With ωB97X-D3(BJ), we obtain for the Ta(OH)2I3 + H2O → Ta(OH)3I2 + HI TS (protolysis, gas phase) (spin multiplicity 1, reaction step 1/2) a Ta-I distance (bond that the reaction breaks) of 3.76 Å, a Ta-I Mayer bond order (bond that the reaction breaks) of 0.21, a H-O distance (bond that the reaction breaks) of 1.01 Å, a H-O Mayer bond order (bond that the reaction breaks) of 0.82, a Ta-O distance (bond that the reaction forms) of 2.24 Å and a Ta-O Mayer bond order (bond that the reaction forms) of 0.44.